r2SCAN+rVV10 predicts that the (201) surface of Pd3CuO4 [Cmmm] has a work function Φ of 5.30 eV.
the Boltzmann equation for a metal (on r2SCAN's electron-phonon coupling, with PBEsol's spin-orbit correction) gives Ti2SiTe2 [R-3m] (spin-orbit: if heavy) a resistivity due to phonon scattering at 300 K, calculated with the r2SCAN functional and any correction for spin-orbit interaction of 37.01 μΩ-cm, a smallest principal value of the phonon-limited resistivity tensor at 300 K of 27.98 μΩ-cm, a ratio of the largest to the smallest principal resistivity of 3.74, an electron λ_mfp (300 K, r2SCAN, any SOC correction applied) of 7.5 nm, a Drude relaxation time at 300 K (r2SCAN, with any spin-orbit correction) of 12.5 fs and a r2SCAN square-wire resistivity ρ (w = 8 nm, T = 300 K, any SOC correction included) of 44.1 μΩ-cm.
DFT (r2SCAN) gives CuAgO3 [Cc] a G of 46 GPa and a tensile modulus of 119 GPa.
r2SCAN with the gap of HSE06, with independent particles gives Zr4Ba4RbN8F [P4/nmm] an imaginary part of the film's refractive index at 193 nm of 1.25 and a refractive index n of the film at 193 nm of 2.28.